When the recoil ejection of Ga(NH2) from the surface of GaN(10-10), with one NH2 on each top Ga and one H on each top N (kick along the outward normal to the group Ga(NH2) as a whole, which has 3 Ga-N bonds to the surface and whose Ga lies 2.47 Å below the highest atom, 0.99 nm² cell at 0 K, one trajectory after a recoil of 12.65 eV) is calculated with r2SCAN molecular dynamics (remark: may be off, as the trajectory didn't conserve energy well), the z(10.3 fs) − z(0) for Ga(NH₂) is 0.540 Å, the z(20.8 fs) − z(0) for Ga(NH₂) is 1.03 Å, the z(32.8 fs) − z(0) for Ga(NH₂) is 1.51 Å, the z(47.8 fs) − z(0) for Ga(NH₂) is 2.00 Å, the z(68.8 fs) − z(0) for Ga(NH₂) is 2.53 Å and the z(97.3 fs) − z(0) for Ga(NH₂) is 3.02 Å.